crystal  space group  case  experiment  theory  remark  result
PdSe2F  No. 20  uniaxially strained by +3% along [100], zero transverse strain  -  HSE06  -  calculated E_gap 0.00 eV
BaGe2Sn3  No. 191  -  -  optB88-vdW  -  mean atomic volume 30.0 A^3/atom
CaClI  No. 12  +1.5% uniaxial deformation along [001]  -  GW (G₀W₀@HSE06)  doubtful: the step to a band edge, which was taken from another method's bands, may not hold here  calculated smallest direct gap 6.576 eV
AlGaO2  No. 166  -2.4% uniaxial deformation along [1-100]  -  r2SCAN  -  softest optical mode frequency at q = 0 (negative if unstable) 120.9 cm⁻¹
AuTiZr2  No. 123  +1.6% (100) biaxial strain  -  r2SCAN  -  softest optical mode frequency at q = 0 (negative if unstable) 83.72 cm⁻¹
Be2SeTe  No. 122  +1.5% (100) biaxial strain  -  MACE-MPA-0+D3(BJ) (machine-learned potential)  -  strain energy per atom 3.147 meV atom⁻¹; avg. in-plane stress (+ = tension) 1.690 GPa
Cd2Hg2Se3Te  No. 6  +0.75% (100) biaxial strain  -  Stillinger-Weber (force field)  -  strain energy per atom 0.932 meV atom⁻¹; avg. in-plane stress (+ = tension) 0.679 GPa
PbBaF6  No. 148  applied [1-100]–[0001] shear of +6.75%  -  r2SCAN  -  average nearest-neighbor distance 2.166 Å; shortest Ba–neighbor distance in the first coordination shell 2.786 Å; maximum distance from Ba to its first-shell neighbors 2.969 Å
PbNd3N  No. 221  -  -  HISS  doubtful: the cells may be in different spin or electronic states, so their differences needn't come from the stated change  net spin moment 2.21 μB per atom
Ga2SbS4  No. 87  +1.6% (001) biaxial strain  -  HSE06  doubtful: a missing or small moment may come from starting with too little spin, or none  calculated E_gap 0.00 eV
GaFe5  No. 65  +1.6% (001) biaxial strain  -  WC  -  near-Fermi-level density of states (DOS, window half-width ≈ 0.2 eV) 0.870 states/eV per atom; near-EF spin polarization -16.43 %; highest spin moment of any atom 2.363 Bohr magnetons
Na6OPo2  No. 164  -  -  PBEsol  -  softest optical mode frequency at q = 0 (negative if unstable) 57.49 cm⁻¹
PdBaO3  No. 186  -2.4% uniaxial deformation along [11-20]  -  r2SCAN  -  mean atomic volume 14.9 A^3/atom
yavapaiite-type BaGeP2O8  No. 12  -  -  HSE06+BSE  -  lowest direct exciton binding energy 1.232 eV; refractive index n at 589 nm with electron-hole interaction 1.759
NbOIBr  P1  -  -  SevenNet-l3i5+D3(BJ) (machine-learned potential)  -  bulk modulus B 30 GPa
Ni2CoPt6Mg3  No. 12  -  -  HSE06  -  net spin moment 0.46 μB per atom
Zn4MgS5  No. 160  -  -  PET-OMAD-S (machine-learned potential)  -  softest optical mode frequency at q = 0 (negative if unstable) 42.32 cm⁻¹
anti-La2O3-type Mg3N2  -  -  -  PBEsol  -  mean atomic volume 11.5 A^3/atom
BaZn4GeSi2  P4/mmm  -  -  optB88-vdW  -  mean atomic volume 20.4 A^3/atom
GaS  No. 58  -  GaS (P63/mmc): band gap = 2.53 eV  HSE06  -  calculated E_gap 2.64 eV
AlZn3Cu4  No. 139  -  -  PBEsol  -  mean atomic volume 12.4 A^3/atom
InAg2F5  No. 71  -  -  CAM-B3LYP  -  calculated E_gap 5.99 eV
NaBi2TaO6  R3  -  -  PBEsol  -  mean atomic volume 14.2 A^3/atom
Zn4PbS2Se3  No. 160  -  -  LDA  -  hole eff. mass (directional harmonic avg.) 0.358 m_e